Simulation summary

crystal, case, theory, remark, result
initially unpassivated rhodium (111) surface with nitrogen adsorbed to an areal density of 16.1 atoms/nm², cell area 0.75 nm², r2SCAN+rVV10, "a rebuilt layer, which a real surface needn't reach; r2SCAN+rVV10's magnetism here may be an artefact", mean Bader charge before the modification (surface Rh bonded to 1 N of the added atoms) 0.03 e; mean Bader charge after the modification (surface Rh bonded to 1 N of the added atoms) 0.20 e; mean length of the intact back bonds to Rh before the modification (surface Rh bonded to 1 N of the added atoms) 2.672 Å; mean length of the intact back bonds to Rh after the modification (surface Rh bonded to 1 N of the added atoms) 2.726 Å
GaN(10-10) (initially clean) + 2.0 HBr(ads) per nm², cell area 0.99 nm², r2SCAN+rVV10, -, mean Bader charge before the modification (surface N bonded to 1 H of the added atoms) -1.59 e; mean Bader charge after the modification (surface N bonded to 1 H of the added atoms) -1.51 e; mean length of the intact back bonds to Ga before the modification (surface N bonded to 1 H of the added atoms) 1.858 Å; mean length of the intact back bonds to Ga after the modification (surface N bonded to 1 H of the added atoms) 1.934 Å
"initially bare GaAs(110), after adsorbing 17.7 F per nm²", 1.35 nm² cell, r2SCAN+rVV10, "a rebuilt layer, which a real surface needn't reach", mean Bader charge before the modification (lifted surface As bonded to 4 F of the added atoms) -0.63 e; mean Bader charge after the modification (lifted surface As bonded to 4 F of the added atoms) 2.08 e
"initially bare rutile SnO2(110), after adsorbing 1.6 H per nm²", 1.29 nm² cell, r2SCAN+rVV10, "electrons probably enter the slab's conduction band, so it's sensitive to the cell and method; sensitive to the slab's thickness", mean Bader charge before the modification (surface O bonded to 1 H of the added atoms) -1.22 e; mean Bader charge after the modification (surface O bonded to 1 H of the added atoms) -1.27 e; mean length of the intact back bonds to Sn before the modification (surface O bonded to 1 H of the added atoms) 1.978 Å; mean length of the intact back bonds to Sn after the modification (surface O bonded to 1 H of the added atoms) 2.117 Å
"a rearranged form of amorphous Si3N4 with F and NH, after adsorbing 0.9 HF per nm²", 1.16 nm² cell, r2SCAN+rVV10, "a rebuilt layer, which a real surface needn't reach; one patch of a glass that a learned potential made", mean Bader charge before the modification (surface N bonded to 1 H of the added atoms) -2.39 e; mean Bader charge after the modification (surface N bonded to 1 H of the added atoms) -1.99 e; mean length of the intact back bonds to Si before the modification (surface N bonded to 1 H of the added atoms) 1.746 Å; mean length of the intact back bonds to Si after the modification (surface N bonded to 1 H of the added atoms) 1.720 Å
"initially bare monoclinic WO3(001), after replacing 0.9 O per nm² by 2 Br each", 1.08 nm² cell, r2SCAN+rVV10, -, mean Bader charge before the modification (surface W bonded to 1 Br of the added atoms) 3.12 e; mean Bader charge after the modification (surface W bonded to 1 Br of the added atoms) 3.04 e; mean length of the intact back bonds to O before the modification (surface W bonded to 1 Br of the added atoms) 1.929 Å; mean length of the intact back bonds to O after the modification (surface W bonded to 1 Br of the added atoms) 1.906 Å
"initially bare Ge(100), with buckled dimers (p(2×2)), after adsorbing 4.7 I per nm²", 1.28 nm² cell, r2SCAN+rVV10, -, mean Bader charge before the modification (surface Ge bonded to 1 I of the added atoms) 0.07 e; mean Bader charge after the modification (surface Ge bonded to 1 I of the added atoms) 0.27 e; mean length of the intact back bonds to Ge before the modification (surface Ge bonded to 1 I of the added atoms) 2.500 Å; mean length of the intact back bonds to Ge after the modification (surface Ge bonded to 1 I of the added atoms) 2.480 Å
"(111) surface of CoSi2, terminated by a Si-Co-Si trilayer and initially bare, after adsorbing 8.2 S per square nanometre", cell area 1.10 nm², r2SCAN+rVV10, "a rebuilt layer, which a real surface needn't reach", mean Bader charge before the modification (surface Si bonded to 1 S of the added atoms) 0.41 e; mean Bader charge after the modification (surface Si bonded to 1 S of the added atoms) 0.92 e; mean length of the intact back bonds to Co before the modification (surface Si bonded to 1 S of the added atoms) 2.264 Å; mean length of the intact back bonds to Co after the modification (surface Si bonded to 1 S of the added atoms) 2.319 Å
"initially bare hexagonal La2O3(0001), after adsorbing 7.5 HCl per nm²", 1.20 nm² cell, r2SCAN+rVV10, "a rebuilt layer, which a real surface needn't reach", mean Bader charge before the modification (surface La bonded to 1 Cl of the added atoms) 2.08 e; mean Bader charge after the modification (surface La bonded to 1 Cl of the added atoms) 2.14 e; mean length of the intact back bonds to O before the modification (surface La bonded to 1 Cl of the added atoms) 2.471 Å; mean length of the intact back bonds to O after the modification (surface La bonded to 1 Cl of the added atoms) 2.462 Å